Task: estimate the HSE result for the In 3d5/2 level in ZnInAlO$_4$ [#63].
Answer: core-level-to-VBM binding energy difference 439.76 eV

Task: estimate the r²SCAN result for the Se 3d core level of Cd4Te3Se [P-43m] (reference: 2H-NbSe2, in space group 194).
Answer: core-level-to-VBM binding energy difference 53.38 eV, binding energy shift ΔE$_B$ 0.28 eV, core-level shift in the initial-state approximation -0.24 eV and core-hole screening contribution to the binding energy shift 0.52 eV